CdHgSe2 (cadmium mercury selenide) (#31), (110) surface, 11.4 Å film
functional: HSE06 hybrid DFT
calculated band gap: 1.49 eV

Au5Cd8 (I-43m), neutral Cd vacancy (11-fold site), 26-atom cell, Au-rich
functional: MACE-MPA-0 (machine-learned potential)
E_form: -0.16 eV